Calculated properties

At the transition-state theory on r²SCAN+rVV10 (no better than guessing on published processes) level, the initial uptake of dichlorobis(cyclopentadienyl)hafnium with no inhibitor on TiN(111) with a full O layer on the sites of the next N layer and one third of the O terminated by H, versus amorphous SiO2 (4.1 OH/nm²) (partial pressure of the precursor: 10 Pa) (remark: this method missed its lab check on sticking probabilities; first steps on ideal surfaces, not a film's selectivity; one patch of a glass that a learned potential made; the reference surface relaxed to a lower form; the slab has a lower form; this approach missed its lab check on selectivity; uptake on SiO2 may be too low; uptake on oxidised TiN may be too low) shows a log₁₀ of the uptake selectivity ratio, oxidized TiN over SiO2, at 250 °C of -7.9 and a log₁₀ of the uptake selectivity ratio, oxidized TiN over SiO2, at 350 °C of -6.5.